Calculated properties

crystal; symmetry; case; method; remark; E_vac − EF [eV]
P2Si; -; Se atom occupying a P lattice site (Se_P) (site 2 of 4) in a sheet, site fraction 1/32; r2SCAN; doubtful; 4.2
Mn2Hg5; -; (100) film, about 10 Å thick, with Cd for the outermost Hg; HSE06; -; 4.0
ZrRhGe; Pnma; (010) surface, 4.0 Å film; r2SCAN; -; 4.5
CaAg2Ga; Pnma; (100) surface, 3.9 Å film; LDA; -; 3.1
orthorhombic Al5BaPd2; Immm; (010) surface plane, t_film = 18.3 Å; BEEF-vdW; -; 3.6
monoclinic Ir8Ni2V; C2/m; (100) surface plane, t_film = 6.5 Å; r2SCAN; -; 4.8
tetragonal Nb6PtV; I4/mmm; (100) surface plane, t_film = 4.6 Å; r2SCAN+SOC; -; 4.3
tetragonal NiSe2; I4_1/amd; (110) surface plane, t_film = 9.7 Å; SOGGA; -; 4.8
SnSeTe; C2/m; (100) surface, 11.6 Å film; optB86b-vdW; doubtful: the cell's symmetry or starting geometry may have kept it from a lower structure; 5.0
orthorhombic AlHfNTi2; Cmcm; (110) surface plane, t_film = 6.0 Å; PBEsol; -; 3.6
cubic GaNi2V; Fm-3m; (110) surface plane, t_film = 4.0 Å; HSE06; -; 4.9
tetragonal In5Rh2Zn; P4_2/m; (001) surface plane, t_film = 7.1 Å; r2SCAN+rVV10; -; 4.3